First-principles data

gaseous MoO2Cl(OiPr), name: chloro(isopropoxo)dioxomolybdenum by binary-encounter-Bethe (BEB) theory on Hartree-Fock orbitals with an ωB97M-V threshold (remark: not checked against measurements; Hartree-Fock's electronic state may differ from DFT's) => electron-impact TICS at 12 eV 0.0745 Å², electron-impact TICS at 15 eV 0.820 Å², electron-impact TICS at 20 eV 4.15 Å², electron-impact TICS at 30 eV 9.85 Å², electron-impact TICS at 50 eV 15.3 Å², electron-impact TICS at 70 eV 17.0 Å²
gaseous Si(allyl)F3, name: (allyl)trifluorosilane by binary-encounter-Bethe (BEB) theory on Hartree-Fock orbitals with an ωB97M-V threshold (remark: not checked against measurements) => electron-impact TICS at 12 eV 0.282 Å², electron-impact TICS at 15 eV 0.768 Å², electron-impact TICS at 20 eV 2.34 Å², electron-impact TICS at 30 eV 6.03 Å², electron-impact TICS at 50 eV 9.77 Å², electron-impact TICS at 70 eV 11.1 Å²
gaseous CrBr3, name: chromium tribromide by binary-encounter-Bethe (BEB) theory on Hartree-Fock orbitals with an ωB97M-V threshold (remark: not checked against measurements; its ionization threshold is unsure; Hartree-Fock's electronic state may differ from DFT's) => electron-impact TICS at 12 eV 0.246 Å², electron-impact TICS at 15 eV 2.43 Å², electron-impact TICS at 20 eV 6.15 Å², electron-impact TICS at 30 eV 10.5 Å², electron-impact TICS at 50 eV 13.7 Å², electron-impact TICS at 70 eV 14.0 Å²
gaseous HfCl3(OSiMe3), name: trichloro(trimethylsiloxo)hafnium by binary-encounter-Bethe (BEB) theory on Hartree-Fock orbitals with an ωB97M-V threshold (remark: not checked against measurements; Hartree-Fock's electronic state may differ from DFT's) => electron-impact TICS at 12 eV 0.302 Å², electron-impact TICS at 15 eV 2.15 Å², electron-impact TICS at 20 eV 8.17 Å², electron-impact TICS at 30 eV 16.5 Å², electron-impact TICS at 50 eV 23.3 Å², electron-impact TICS at 70 eV 24.8 Å²
gaseous TiBr4, name: titanium tetrabromide by binary-encounter-Bethe (BEB) theory on Hartree-Fock orbitals with an ωB97M-V threshold (remark: not checked against measurements; Hartree-Fock's electronic state may differ from DFT's) => electron-impact TICS at 12 eV 0.599 Å², electron-impact TICS at 15 eV 3.17 Å², electron-impact TICS at 20 eV 8.09 Å², electron-impact TICS at 30 eV 13.7 Å², electron-impact TICS at 50 eV 17.7 Å², electron-impact TICS at 70 eV 18.0 Å²
gaseous NiCl2(thf), name: dichloro(tetrahydrofuran)nickel by binary-encounter-Bethe (BEB) theory on Hartree-Fock orbitals with an ωB97M-V threshold (remark: not checked against measurements; Hartree-Fock's electronic state may differ from DFT's) => electron-impact TICS at 12 eV 0.280 Å², electron-impact TICS at 15 eV 2.18 Å², electron-impact TICS at 20 eV 6.14 Å², electron-impact TICS at 30 eV 12.2 Å², electron-impact TICS at 50 eV 17.7 Å², electron-impact TICS at 70 eV 19.2 Å²
gaseous CoH2, name: cobalt dihydride by binary-encounter-Bethe (BEB) theory on Hartree-Fock orbitals with an ωB97M-V threshold (remark: not checked against measurements; its ionization threshold is unsure; Hartree-Fock's electronic state may differ from DFT's) => electron-impact TICS at 12 eV 0.292 Å², electron-impact TICS at 15 eV 1.04 Å², electron-impact TICS at 20 eV 2.10 Å², electron-impact TICS at 30 eV 3.41 Å², electron-impact TICS at 50 eV 4.25 Å², electron-impact TICS at 70 eV 4.35 Å²
gaseous AsCl2(SH), name: dichloro(sulfanyl)arsine by binary-encounter-Bethe (BEB) theory on Hartree-Fock orbitals with an ωB97M-V threshold (remark: not checked against measurements) => electron-impact TICS at 12 eV 0.462 Å², electron-impact TICS at 15 eV 2.02 Å², electron-impact TICS at 20 eV 5.41 Å², electron-impact TICS at 30 eV 9.71 Å², electron-impact TICS at 50 eV 12.9 Å², electron-impact TICS at 70 eV 13.3 Å²
gaseous SbF4, name: antimony tetrafluoride by binary-encounter-Bethe (BEB) theory on Hartree-Fock orbitals with an ωB97M-V threshold (remark: not checked against measurements) => electron-impact TICS at 12 eV 0.0193 Å², electron-impact TICS at 15 eV 0.134 Å², electron-impact TICS at 20 eV 0.584 Å², electron-impact TICS at 30 eV 2.65 Å², electron-impact TICS at 50 eV 5.02 Å², electron-impact TICS at 70 eV 6.08 Å²
gaseous Ga(SiCl3)Cl2, name: dichloro(trichlorosilyl)gallium by binary-encounter-Bethe (BEB) theory on Hartree-Fock orbitals with an ωB97M-V threshold (remark: not checked against measurements) => electron-impact TICS at 12 eV 0.185 Å², electron-impact TICS at 15 eV 1.77 Å², electron-impact TICS at 20 eV 6.53 Å², electron-impact TICS at 30 eV 13.1 Å², electron-impact TICS at 50 eV 18.4 Å², electron-impact TICS at 70 eV 19.5 Å²
gaseous SiO, name: silicon monoxide by binary-encounter-Bethe (BEB) theory on Hartree-Fock orbitals with an ωB97M-V threshold (remark: not checked against measurements) => electron-impact TICS at 12 eV 0.0501 Å², electron-impact TICS at 15 eV 0.612 Å², electron-impact TICS at 20 eV 1.69 Å², electron-impact TICS at 30 eV 3.11 Å², electron-impact TICS at 50 eV 4.21 Å², electron-impact TICS at 70 eV 4.45 Å²
gaseous Al(CF3)3, name: tris(trifluoromethyl)aluminium by binary-encounter-Bethe (BEB) theory on Hartree-Fock orbitals with an ωB97M-V threshold (remark: not checked against measurements) => electron-impact TICS at 12 eV 0.00508 Å², electron-impact TICS at 15 eV 0.355 Å², electron-impact TICS at 20 eV 1.26 Å², electron-impact TICS at 30 eV 5.27 Å², electron-impact TICS at 50 eV 10.5 Å², electron-impact TICS at 70 eV 12.9 Å²
gaseous AlCl2(OMe), name: dichloro(methoxo)aluminium by binary-encounter-Bethe (BEB) theory on Hartree-Fock orbitals with an ωB97M-V threshold (remark: not checked against measurements) => electron-impact TICS at 12 eV 0.175 Å², electron-impact TICS at 15 eV 1.36 Å², electron-impact TICS at 20 eV 4.31 Å², electron-impact TICS at 30 eV 8.50 Å², electron-impact TICS at 50 eV 12.0 Å², electron-impact TICS at 70 eV 12.8 Å²
gaseous Li(OAc), name: (acetato)lithium by binary-encounter-Bethe (BEB) theory on Hartree-Fock orbitals with an ωB97M-V threshold (remark: not checked against measurements) => electron-impact TICS at 12 eV 0.192 Å², electron-impact TICS at 15 eV 0.875 Å², electron-impact TICS at 20 eV 2.55 Å², electron-impact TICS at 30 eV 5.29 Å², electron-impact TICS at 50 eV 7.80 Å², electron-impact TICS at 70 eV 8.57 Å²
gaseous CF3I, name: trifluoroiodomethane by binary-encounter-Bethe (BEB) theory on Hartree-Fock orbitals with an ωB97M-V threshold (remark: not checked against measurements) => electron-impact TICS at 12 eV 0.554 Å², electron-impact TICS at 15 eV 1.59 Å², electron-impact TICS at 20 eV 3.06 Å², electron-impact TICS at 30 eV 5.55 Å², electron-impact TICS at 50 eV 7.87 Å², electron-impact TICS at 70 eV 8.56 Å²
gaseous InCl3(NCMe), name: (acetonitrile)trichloroindium by binary-encounter-Bethe (BEB) theory on Hartree-Fock orbitals with an ωB97M-V threshold (remark: not checked against measurements) => electron-impact TICS at 12 eV 0.449 Å², electron-impact TICS at 15 eV 2.79 Å², electron-impact TICS at 20 eV 7.04 Å², electron-impact TICS at 30 eV 12.8 Å², electron-impact TICS at 50 eV 17.8 Å², electron-impact TICS at 70 eV 18.9 Å²
gaseous BrF, name: bromine monofluoride by binary-encounter-Bethe (BEB) theory on Hartree-Fock orbitals with an ωB97M-V threshold (remark: not checked against measurements) => electron-impact TICS at 12 eV 0.0616 Å², electron-impact TICS at 15 eV 0.671 Å², electron-impact TICS at 20 eV 1.58 Å², electron-impact TICS at 30 eV 3.04 Å², electron-impact TICS at 50 eV 4.33 Å², electron-impact TICS at 70 eV 4.68 Å²
gaseous n-C3F7OCF=CF2, name: perfluoro(propyl vinyl ether) by binary-encounter-Bethe (BEB) theory on Hartree-Fock orbitals with an ωB97M-V threshold (remark: not checked against measurements) => electron-impact TICS at 12 eV 0.138 Å², electron-impact TICS at 15 eV 0.395 Å², electron-impact TICS at 20 eV 1.16 Å², electron-impact TICS at 30 eV 5.54 Å², electron-impact TICS at 50 eV 11.7 Å², electron-impact TICS at 70 eV 14.7 Å²
gaseous GaCl3(AsH3), name: (arsine)trichlorogallium by binary-encounter-Bethe (BEB) theory on Hartree-Fock orbitals with an ωB97M-V threshold (remark: not checked against measurements) => electron-impact TICS at 12 eV 0.148 Å², electron-impact TICS at 15 eV 2.02 Å², electron-impact TICS at 20 eV 6.13 Å², electron-impact TICS at 30 eV 11.5 Å², electron-impact TICS at 50 eV 15.6 Å², electron-impact TICS at 70 eV 16.3 Å²
gaseous BH2(OSiMe3), name: (trimethylsiloxy)borane by binary-encounter-Bethe (BEB) theory on Hartree-Fock orbitals with an ωB97M-V threshold (remark: not checked against measurements) => electron-impact TICS at 12 eV 0.223 Å², electron-impact TICS at 15 eV 1.20 Å², electron-impact TICS at 20 eV 4.62 Å², electron-impact TICS at 30 eV 9.80 Å², electron-impact TICS at 50 eV 14.1 Å², electron-impact TICS at 70 eV 15.1 Å²
gaseous AlH2(OSiH3), name: dihydrido(siloxo)aluminium by binary-encounter-Bethe (BEB) theory on Hartree-Fock orbitals with an ωB97M-V threshold (remark: not checked against measurements) => electron-impact TICS at 12 eV 0.193 Å², electron-impact TICS at 15 eV 1.16 Å², electron-impact TICS at 20 eV 3.40 Å², electron-impact TICS at 30 eV 6.46 Å², electron-impact TICS at 50 eV 8.61 Å², electron-impact TICS at 70 eV 8.92 Å²
gaseous SiFClBr2, name: dibromochlorofluorosilane by binary-encounter-Bethe (BEB) theory on Hartree-Fock orbitals with an ωB97M-V threshold (remark: not checked against measurements) => electron-impact TICS at 12 eV 0.112 Å², electron-impact TICS at 15 eV 1.50 Å², electron-impact TICS at 20 eV 4.65 Å², electron-impact TICS at 30 eV 8.98 Å², electron-impact TICS at 50 eV 12.5 Å², electron-impact TICS at 70 eV 13.2 Å²
gaseous ScCl2(OiPr), name: dichloro(isopropoxo)scandium by binary-encounter-Bethe (BEB) theory on Hartree-Fock orbitals with an ωB97M-V threshold (remark: not checked against measurements; Hartree-Fock's electronic state may differ from DFT's) => electron-impact TICS at 12 eV 0.169 Å², electron-impact TICS at 15 eV 1.90 Å², electron-impact TICS at 20 eV 6.12 Å², electron-impact TICS at 30 eV 12.0 Å², electron-impact TICS at 50 eV 17.1 Å², electron-impact TICS at 70 eV 18.2 Å²
gaseous SnMe2Cl2, name: dichlorodimethyltin by binary-encounter-Bethe (BEB) theory on Hartree-Fock orbitals with an ωB97M-V threshold (remark: not checked against measurements) => electron-impact TICS at 12 eV 0.204 Å², electron-impact TICS at 15 eV 1.85 Å², electron-impact TICS at 20 eV 5.58 Å², electron-impact TICS at 30 eV 10.7 Å², electron-impact TICS at 50 eV 14.7 Å², electron-impact TICS at 70 eV 15.4 Å²
gaseous TeO(OH)2, name: dihydroxooxotellurium by binary-encounter-Bethe (BEB) theory on Hartree-Fock orbitals with an ωB97M-V threshold (remark: not checked against measurements) => electron-impact TICS at 12 eV 0.148 Å², electron-impact TICS at 15 eV 0.714 Å², electron-impact TICS at 20 eV 2.28 Å², electron-impact TICS at 30 eV 4.98 Å², electron-impact TICS at 50 eV 7.53 Å², electron-impact TICS at 70 eV 8.37 Å²
gaseous AlH3(NH3), name: amminetrihydridoaluminium by binary-encounter-Bethe (BEB) theory on Hartree-Fock orbitals with an ωB97M-V threshold (remark: not checked against measurements) => electron-impact TICS at 12 eV 0.820 Å², electron-impact TICS at 15 eV 2.11 Å², electron-impact TICS at 20 eV 3.92 Å², electron-impact TICS at 30 eV 6.26 Å², electron-impact TICS at 50 eV 7.67 Å², electron-impact TICS at 70 eV 7.70 Å²
gaseous ZrOBr2, name: dibromooxozirconium by binary-encounter-Bethe (BEB) theory on Hartree-Fock orbitals with an ωB97M-V threshold (remark: not checked against measurements; Hartree-Fock's electronic state may differ from DFT's) => electron-impact TICS at 12 eV 0.186 Å², electron-impact TICS at 15 eV 2.10 Å², electron-impact TICS at 20 eV 5.43 Å², electron-impact TICS at 30 eV 9.31 Å², electron-impact TICS at 50 eV 12.2 Å², electron-impact TICS at 70 eV 12.7 Å²
gaseous GaOCl, name: chlorooxogallium by binary-encounter-Bethe (BEB) theory on Hartree-Fock orbitals with an ωB97M-V threshold (remark: not checked against measurements) => electron-impact TICS at 12 eV 0.302 Å², electron-impact TICS at 15 eV 1.02 Å², electron-impact TICS at 20 eV 2.70 Å², electron-impact TICS at 30 eV 4.93 Å², electron-impact TICS at 50 eV 6.85 Å², electron-impact TICS at 70 eV 7.37 Å²
gaseous Si(OMe)3(OCH2CF3), name: trimethoxy(2,2,2-trifluoroethoxy)silane by binary-encounter-Bethe (BEB) theory on Hartree-Fock orbitals with an ωB97M-V threshold (remark: not checked against measurements) => electron-impact TICS at 12 eV 0.212 Å², electron-impact TICS at 15 eV 1.19 Å², electron-impact TICS at 20 eV 4.34 Å², electron-impact TICS at 30 eV 11.3 Å², electron-impact TICS at 50 eV 18.6 Å², electron-impact TICS at 70 eV 21.3 Å²
gaseous Nb(vinyl)Cl4, name: tetrachloro(vinyl)niobium by binary-encounter-Bethe (BEB) theory on Hartree-Fock orbitals with an ωB97M-V threshold (remark: not checked against measurements; Hartree-Fock's electronic state may differ from DFT's) => electron-impact TICS at 12 eV 0.257 Å², electron-impact TICS at 15 eV 2.05 Å², electron-impact TICS at 20 eV 6.94 Å², electron-impact TICS at 30 eV 13.6 Å², electron-impact TICS at 50 eV 19.0 Å², electron-impact TICS at 70 eV 20.1 Å²
gaseous InH3, name: indium trihydride by binary-encounter-Bethe (BEB) theory on Hartree-Fock orbitals with an ωB97M-V threshold (remark: not checked against measurements) => electron-impact TICS at 12 eV 0.401 Å², electron-impact TICS at 15 eV 1.28 Å², electron-impact TICS at 20 eV 2.65 Å², electron-impact TICS at 30 eV 4.19 Å², electron-impact TICS at 50 eV 5.39 Å², electron-impact TICS at 70 eV 5.56 Å²
gaseous BF, name: boron monofluoride by binary-encounter-Bethe (BEB) theory on Hartree-Fock orbitals with an ωB97M-V threshold (remark: not checked against measurements) => electron-impact TICS at 12 eV 0.0917 Å², electron-impact TICS at 15 eV 0.426 Å², electron-impact TICS at 20 eV 0.864 Å², electron-impact TICS at 30 eV 1.68 Å², electron-impact TICS at 50 eV 2.43 Å², electron-impact TICS at 70 eV 2.67 Å²